First-principles data

When MnPt₉Sc₂ [No. 139] (I4/mmm order with 67% unlike pairs) is calculated with r2SCAN+rVV10 (remark: not the ground state; doubtful: it includes the strain energy of another functional's geometry), the ΔE vs. P4/mmm order is 11.04 meV/atom. When MgGa2SSe3 [P1] (+2% uniaxial strain along [001]) is calculated with DFT (r2SCAN), the strain energy is 1.695 meV/atom and the stress along the uniaxial loading direction (positive for tension) is 1.176 GPa.